Computed values

1. InGa₂Se₄ in P-42m, No. 111, (100) plane strained biaxially by +2.4%: DFT (PBEsol) volume 27.0 Å3/atom
2. Ca₅S₄Se in C2/m, No. 12: DFT (PBEsol) volume 23.0 Å3/atom